First-principles data

dissociation of adsorbed HCO into adsorbed CH and an adsorbed O atom on Si-terminated MnP-type RhSi(011) (axes b < a < c) by rev-vdW-DF2 (remark: this method missed its lab check) => forward activation barrier from the adsorbed reactant 1.23 eV
decomposition of surface-bound CH2CHCH2O to surface-bound CH2CHCH2 and oxygen adatom on Ru(0001) by rev-vdW-DF2 (remark: this method missed its lab check) => forward activation barrier from the adsorbed reactant 0.60 eV
the reaction CH3CH(CH3)NCCH2* → CH3C(CH3)NCCH2* + H* on Si-terminated CoSi2(111) by RPBE//rev-vdW-DF2 => forward activation barrier from the adsorbed reactant 1.37 eV, transition-state energy referenced to the vapour-phase reactant 0.19 eV
scission of surface-bound CHCCHCHCHC into surface-bound CCHCHCHC and CH on Ir(111) by optB88-vdW//rev-vdW-DF2 (remark: the same calculation in rev-vdW-DF2 missed its lab check) => forward activation barrier from the adsorbed reactant 0.91 eV